Compound & Case & Method & Remark & Ru 3d5/2 binding energy (referenced to the Fermi level, calibrated to one measured line) [eV] & XPS chemical shift of Ru 3d5/2 from the substrate component [eV] \\
\hline
adsorbate-free Ru(0001) & surface Ru atom (bonded to 9 Ru, and to 2 C of the adsorbate; level with the adsorbate-free surface's top heavy atom; one of 2 alike) beside intact adsorbed pyridine, 0.99 nm⁻² coverage & PBEsol ΔSCF on r²SCAN+rVV10 geometries & its lab check passed, but had no case like this & 279.77 & -0.23 \\